Calculated properties

wurtzite AlN (P63mc), interstitial P, charge +5 by r2SCAN (remark: its structure depends on the supercell's size) -> dNN(P–Al) 2.45 Å, radial force constant of the shortest P–Al pair 9.0 eV/Å²